Computed values

Within r2SCAN, Zr migration by the vacancy mechanism in PtAl2 (Fm-3m) (on Al's site, paired with a vacancy of Al, rich limits set by the pure elements or spontaneous vacancies, ignoring other compounds) (remark: this method missed its lab check; diffusion in real samples may be far faster) is found to have an activation energy of diffusion with equilibrium vacancies (Pt-rich) of 1.83 eV and an activation energy of diffusion with equilibrium vacancies (Al-rich) of 3.28 eV.

Antimony diffusion via vacancies in Ti2AlN (No. 194) (on Al's site, paired with a vacancy of Al) was studied in PBEsol on r2SCAN geometries (remark: the same calculation in r2SCAN missed its lab check; diffusion in real samples may be far faster), where its activation energy of diffusion with equilibrium vacancies (against bulk Al) equals 3.57 eV.

Sb migration by the vacancy mechanism in TiC (Fm-3m) (on C's site, paired with a vacancy of C, rich limits set by the pure elements or spontaneous vacancies, ignoring other compounds) was studied in optB86b-vdW on r2SCAN geometries (remark: the same calculation in r2SCAN missed its lab check; diffusion in real samples may be far faster), where its activation energy of diffusion with equilibrium vacancies (Ti-rich) equals 2.80 eV and its activation energy of diffusion with equilibrium vacancies (C-rich) equals 3.66 eV.

Within r2SCAN, yttrium diffusion via vacancies in Zr (No. 194) (on Zr's site, paired with a vacancy of Zr) (remark: this method missed its lab check on differences between solutes) is found to have an activation energy of diffusion with equilibrium vacancies of 2.89 eV and an activation energy of diffusion at a fixed vacancy concentration of 0.60 eV.

Within RPBE on r2SCAN geometries, vanadium diffusion via vacancies in ZrSi2 (No. 63) (on Zr's site, paired with a vacancy of Zr, axes c < a < b, rich limits set by the pure elements or spontaneous vacancies, ignoring other compounds) (remark: the same calculation in r2SCAN missed its lab check; an upper bound; diffusion in real samples may be far faster) is found to have an activation energy of diffusion with equilibrium vacancies (Zr-rich) of 7.07 eV and an activation energy of diffusion with equilibrium vacancies (Si-rich) of 5.41 eV.

Silver diffusion via vacancies in Ni2Al3 (No. 164) (on Al's site, paired with a vacancy of Al, rich limits set by the pure elements or spontaneous vacancies, ignoring other compounds) was studied in r2SCAN (remark: this method missed its lab check; an upper bound; diffusion in real samples may be far faster), where its activation energy of diffusion with equilibrium vacancies (Ni-rich) equals 2.95 eV and its activation energy of diffusion with equilibrium vacancies (Al-rich) equals 4.01 eV.

Within RPBE on r2SCAN geometries, yttrium diffusion via vacancies in Ti3SiC2 (No. 194) (on Si's site, paired with a vacancy of Si) (remark: the same calculation in r2SCAN missed its lab check; diffusion in real samples may be far faster) is found to have an activation energy of diffusion with equilibrium vacancies (against bulk Si) of 2.95 eV.

Zirconium diffusion via vacancies in NbAl3 (No. 139) (on Al's site, paired with a vacancy of Al, rich limits set by the pure elements or spontaneous vacancies, ignoring other compounds) was studied in r2SCAN (remark: this method missed its lab check; diffusion in real samples may be far faster), where its activation energy of diffusion with equilibrium vacancies (Nb-rich) equals 3.08 eV and its activation energy of diffusion with equilibrium vacancies (Al-rich) equals 3.72 eV.

Within PBEsol on r2SCAN geometries, potassium diffusion via vacancies in Ta (No. 229) (on Ta's site, paired with a vacancy of Ta) (remark: the same calculation in r2SCAN missed its lab check on differences between solutes; may not be converged with the cell's size) is found to have an activation energy of diffusion with equilibrium vacancies of 3.04 eV and an activation energy of diffusion at a fixed vacancy concentration of -0.24 eV.

Within RPBE on r2SCAN geometries, chromium diffusion via vacancies in Pd2Si (No. 189) (on Pd's site, paired with a vacancy of Pd, rich limits set by the pure elements or spontaneous vacancies, ignoring other compounds) (remark: the same calculation in r2SCAN missed its lab check; diffusion in real samples may be far faster) is found to have an activation energy of diffusion with equilibrium vacancies (Pd-rich) of 2.37 eV and an activation energy of diffusion with equilibrium vacancies (Si-rich) of 1.37 eV.

Tin diffusion via vacancies in Re (No. 194) (on Re's site, paired with a vacancy of Re) was studied in RPBE on r2SCAN geometries (remark: the same calculation in r2SCAN missed its lab check on differences between solutes), where its activation energy of diffusion with equilibrium vacancies equals 4.48 eV and its activation energy of diffusion at a fixed vacancy concentration equals 1.35 eV.

Within RPBE on r2SCAN geometries, sodium diffusion via vacancies in MoN (No. 62) (on Mo's site, paired with a vacancy of Mo, axes b < c < a, rich limits set by the pure elements or spontaneous vacancies, ignoring other compounds) (remark: the same calculation in r2SCAN missed its lab check; the perfect host can distort, which makes this less sure; a structure wasn't relaxed in its final electronic state; diffusion in real samples may be far faster) is found to have an activation energy of diffusion with equilibrium vacancies (Mo-rich) of 2.96 eV and an activation energy of diffusion with equilibrium vacancies (N-rich) of 2.52 eV.